DFT results

Within DFT (PBE), tetragonal GeAlAsSe (space group P4/mmm, tetragonal) is found to have a D(E) averaged from about 0.2 eV below to about 0.2 eV above E_F of 0.245 states/eV per atom.

Within DFT (PBEsol), a thin film exposing the (100) face of NiRu (about 8 Å thick ({111} on the underlying cubic axes), with Cu for the outermost Ni) is found to have a D(E) averaged from about 0.2 eV below to about 0.2 eV above E_F of 1.079 states/eV per atom.

Within DFT (PBE), a (112̄0)-oriented rhombohedral CoRh surface (space group R3̄m, rhombohedral) (7.9 Å film) is found to have a D(E) averaged from about 0.2 eV below to about 0.2 eV above E_F of 1.481 states/eV per atom, a spin polarization around the Fermi energy of -30.11 % and a maximum spin magnetic moment on a single atom of 1.977 μ_B.

Within DFT (PBE), a (112̄0)-oriented trigonal MoTiC surface (space group P3m1, trigonal) (4.5 Å film) is found to have a D(E) averaged from about 0.2 eV below to about 0.2 eV above E_F of 0.846 states/eV per atom.

A sheet of TaTe2 (space group P63/mmc) (2 layers) was studied in optB88-vdW, where its D(E) averaged from about 0.2 eV below to about 0.2 eV above E_F equals 0.719 states/eV per atom.

Within DFT (PBEsol), a (101̄0) slab of niggliite (SnPt) (10.7 Å film) is found to have a D(E) averaged from about 0.2 eV below to about 0.2 eV above E_F of 0.413 states/eV per atom.

a (112̄0)-oriented trigonal Sn₃C₂Ge surface (space group P3m1, trigonal) (5.7 Å film) was studied in DFT (PBE), where its D(E) averaged from about 0.2 eV below to about 0.2 eV above E_F equals 0.410 states/eV per atom.

The (111) surface of purple plague (Al2Au) (space group Fm-3m) (17.3 Å film) was studied in DFT (PBEsol), where its D(E) averaged from about 0.2 eV below to about 0.2 eV above E_F equals 0.415 states/eV per atom.

Within DFT (PBE), the (0001) surface of hcp Pb (space group P63/mmc) (17.5 Å film) is found to have a D(E) averaged from about 0.2 eV below to about 0.2 eV above E_F of 0.528 states/eV per atom.

a (110)-oriented cubic FeCo₂Si surface (space group Fm3̄m, cubic) (7.9 Å film) was studied in DFT (PBE), where its D(E) averaged from about 0.2 eV below to about 0.2 eV above E_F equals 0.593 states/eV per atom, its spin polarization around the Fermi energy equals -20.73 % and its maximum spin magnetic moment on a single atom equals 2.929 μ_B.

Within PW91, a (110) film of CuInAl (about 9 Å thick, with Ga for the outermost In) (remark: doubtful) is found to have a D(E) averaged from about 0.2 eV below to about 0.2 eV above E_F of 0.499 states/eV per atom.

Within r2SCAN meta-GGA, a (101̄0)-oriented hexagonal MoW₂N₃ surface (space group P6̄2m, hexagonal) (17.2 Å film) is found to have a D(E) averaged from about 0.2 eV below to about 0.2 eV above E_F of 0.521 states/eV per atom.

a (100)-oriented orthorhombic RuSc₃C₄ surface (space group Immm, orthorhombic) (4.9 Å film) was studied in DFT (PBEsol), where its D(E) averaged from about 0.2 eV below to about 0.2 eV above E_F equals 0.748 states/eV per atom.

a (010)-oriented orthorhombic Sn₂CuAu surface (space group Imm2, orthorhombic) (16.0 Å film) was studied in DFT-LDA, where its D(E) averaged from about 0.2 eV below to about 0.2 eV above E_F equals 0.513 states/eV per atom.

The (0001) surface of Pd3Zn (space group P63/mmc) (9.0 Å film) was studied in DFT (PBEsol), where its D(E) averaged from about 0.2 eV below to about 0.2 eV above E_F equals 1.078 states/eV per atom.

The (11-20) surface of Ti2AlN (space group P63/mmc) (5.9 Å film) was studied in DFT (PBEsol), where its D(E) averaged from about 0.2 eV below to about 0.2 eV above E_F equals 0.670 states/eV per atom.